{"formula": "LaAg2SnGe", "sg": "I4mm", "xc": "r2SCAN+SOC", "cell volume per atom [Å^3/atom]": 22.8}
{"formula": "CrPb2", "sg": "P6_422", "xc": "DFT (PBEsol)", "cell volume per atom [Å^3/atom]": 24.5}
{"formula": "gallium sesquisulfide (Ga2S3)", "sg": "Pbcn", "xc": "HSE06 hybrid DFT", "lowest zone-center optical phonon frequency (negative if imaginary) [cm^-1]": 76.41}
{"formula": "Zr2Si2TeSe", "sg": "P4mm", "case": "+1% biaxial strain in the (110) plane", "xc": "r2SCAN meta-GGA", "cell volume per atom [Å^3/atom]": 21.3}